First-principles data

| Compound | Symmetry | System | Method | Remark | in-plane normal stress σ_[010] at σ_max (+ for tension) [GPa] | in-plane normal stress component orthogonal to [010] at the stress maximum (positive if tensile) [GPa] | Shortest Ru–Ru bond length at peak stress among bonds present in the unstrained crystal [angstrom] | d_max(Ru–Ru) at peak stress over the neighbour pairs of the undeformed lattice [angstrom] |
|---|---|---|---|---|---|---|---|---|
| elemental ruthenium | Fm-3m | uniaxial deformation normal to the (100) planes, Poisson effect suppressed | r²SCAN | run without spin, though a magnetic state lies lower at the highest stress; past the first instability in r2SCAN | 28.0 | 28.0 | 2.68 | 3.06 |